First-principles data

When a (110) slab of monoclinic AcTlO3 (P2_1/m) is calculated with r2SCAN meta-GGA, the specific surface energy is 0.53 J m⁻².

We ran r2SCAN meta-GGA on a (211) slab of cubic TaTiAuBaO6 (F-43m) (remark: may be polar) and found that its specific surface energy is 1.36 J m⁻².